formula & symmetry & case & method & remark & surface energy per unit area [J/m²] \\
\hline
Zr5Zn4 & I4/mmm & (102) surface & r2SCAN & - & 1.96 \\
BeCl$_2$ (011) surface & No. 64 & - & r²SCAN+rVV10 & perhaps lowered by a distortion & 0.25 \\
PtS$_2$ (0001) surface & No. 164 & - & r²SCAN+rVV10 & - & 0.20 \\
Fe3Pt & Pm-3n & (310) surface & r2SCAN & - & 2.27 \\
Cs2TlSb7 & P-1 & (100) surface & r²SCAN+rVV10 & perhaps lowered by a distortion & 0.16 \\
HfZrRu$_2$Te$_2$ (001) surface & No. 115 & - & r2SCAN & may be polar & 1.67 \\
Mg$_3$GeN (210) surface & No. 221 & - & r2SCAN & - & 1.00 \\
TaRu3C & Pm-3m & (110) surface & r²SCAN+rVV10 & - & 2.52 \\
Hf$_4$CN$_3$ (10-10) surface & No. 186 & - & r2SCAN & - & 2.09 \\
Ir$_2$Pt$_3$P$_{10}$ (010) surface & No. 14 & - & r2SCAN & - & 1.70 \\
In$_4$BiTe$_2$ (301) surface & No. 141 & - & r²SCAN+rVV10 & perhaps lowered by a distortion & 0.38 \\
Ca$_6$FeN$_5$ (101) surface & No. 62 & - & r2SCAN & - & 0.84 \\
OsGe$_2$ (10-1) surface & No. 12 & - & r2SCAN & - & 1.24 \\
Hf$_2$TiPt$_3$Zn$_3$ (100) surface & No. 62 & - & r2SCAN & perhaps lowered by a distortion & 1.80 \\
Zr$_3$Nb$_2$Ge$_3$ (10-10) surface & No. 193 & - & r2SCAN & - & 2.09 \\
In2AsP & P-4m2 & (100) surface & r²SCAN+rVV10 & - & 0.76 \\
LiNi$_4$Be$_3$ (211) surface & No. 229 & nonmagnetic calculation & r2SCAN & - & 2.41 \\
SmNiB3C & I-42m & (211) surface, no spin & r2SCAN & - & 1.92 \\
orthorhombic Bi$_4$Ti$_3$O$_{12}$ (010) surface & No. 41 & - & r2SCAN & - & 1.04 \\
SnGe$_3$O$_8$ (100) surface & No. 65 & - & r2SCAN & - & 1.15 \\
PdAg (20-21) surface & No. 194 & - & r2SCAN & - & 1.30 \\
Fe$_4$CoNi$_2$ (10-10) surface & No. 166 & - & r2SCAN & - & 2.54 \\
CaScAsF$_2$ (11-20) surface & No. 186 & - & r2SCAN & - & 0.72 \\
SnGeAs$_3$P (001) surface & No. 3 & - & r2SCAN & - & 0.58 \\
MgZn$_4$Te$_5$ (11-20) surface & No. 156 & - & r²SCAN+rVV10 & - & 0.39 \\
calcite-type LuBO$_3$ (10-17) surface & - & - & r2SCAN & - & 1.20 \\
Mg$_2$GaSbTe$_2$ (11-20) surface & No. 156 & - & r²SCAN+rVV10 & - & 0.52 \\
CsGaBr$_4$ (010) surface & No. 33 & - & r2SCAN & - & 0.06 \\
HfZrAu6 & Pmm2 & (201) surface & r2SCAN & - & 1.23 \\
KBaBiUO$_7$ (100) surface & No. 74 & - & r2SCAN & - & 0.96 \\
HgCd$_2$ (20-21) surface & No. 194 & - & r²SCAN+rVV10 & - & 0.61 \\
LiZrSe2 & P-3m1 & (10-13) surface & r2SCAN & - & 0.49 \\